First-principles data

compound & space group & method & result \\
\hline
K3Ag2FeCl9 & C2/m & r2SCAN+U+rVV10 & site moments (Ag) -0.16 μB; site moments (Fe) 3.97 μB \\
La4SiBiN & Cmcm & r2SCAN+rVV10 & site moments (Si) -0.03 μB \\
Cu$_{4}$Pt$_{7}$Rh & P$\bar{3}$m1 & r2SCAN & site moments (Rh) 0.61 μB \\
Fe$_{9}$Mo$_{2}$Sc & R$\bar{3}$m & r2SCAN & site moments (Sc) -0.43 μB; site moments (Mo) -0.28 μB \\